Calculated properties

| Crystal | Space group | Method | Calculated minimum direct energy gap [eV] |
|---|---|---|---|
| CsRbMg2Bi2 | P4mm | PBEsol | 0.505 |